compound & space group & case & theory & remark & specific surface energy [J m-2] \\
\hline
trigonal K$_{2}$CuIrH$_{6}$(11$\bar{2}$0) surface & P$\bar{3}$m1, no. 164 & 5.6 Å film & r2SCAN+D3(BJ) & - & 0.46 \\
trigonal Nb$_{6}$C$_{5}$N(10$\bar{1}$0) surface & P$\bar{3}$1m, no. 162 & 4.6 Å film & PET-OMat-S (machine-learned potential) & - & 2.97 \\
rhombohedral CsRhSe$_{2}$(11$\bar{2}$0) surface & R3m, no. 160 & 5.8 Å film & MS-PBEl & doubtful: it includes the strain energy of another functional's geometry & 0.38 \\
monoclinic Y$_{3}$FeAg(010) surface & P2$_{1}$/m, no. 11 & 7.6 Å film & SG4 & doubtful: it includes the strain energy of another functional's geometry & 1.09 \\
rhombohedral V$_{2}$AlN(11$\bar{2}$0) surface & R$\bar{3}$m, no. 166 & 8.6 Å film & r2SCAN meta-GGA & - & 2.26 \\
tetragonal Ti$_{6}$MoCu(100) surface & I4/mmm, no. 139 & 4.3 Å film & MACE-MPA-0 (machine-learned potential) & - & 1.63 \\
La3Co & Pnma & (001) surface, 16.2 Å film & SevenNet-0 (machine-learned potential) & - & 0.57 \\
tetragonal LaPb(001) surface & I4$_{1}$/amd, no. 141 & 11.0 Å film & HSE06 hybrid DFT & doubtful: it includes the strain energy of another functional's geometry & 0.52 \\